MoO2F adsorbed on the Mo(321) surface; rev-vdW-DF2; zero-point energy change on adsorption: 0.03 eV; net Bader charge on the adsorbate: -1.73 e; work function change on adsorption (one adsorbate per 1.11 nm²): 0.63 eV; highest harmonic wavenumber of the adsorbate: 571 cm-1
adsorbed SiI3CH3 on silicon-terminated MoSi2(10-11) (hexagonal polymorph); rev-vdW-DF2; zero-point energy change on adsorption: 0.01 eV; net Bader charge on the adsorbate: 0.04 e; work function change on adsorption (one adsorbate per 1.07 nm²): -0.31 eV; highest harmonic wavenumber of the adsorbate: 3032 cm-1
Ru(EtCp)2 adsorbed on Ru(10-15); rev-vdW-DF2; zero-point energy change on adsorption: -0.26 eV; net Bader charge on the adsorbate: -0.53 e; work function change on adsorption (one adsorbate per 1.69 nm²): -1.12 eV; highest harmonic wavenumber of the adsorbate: 3144 cm-1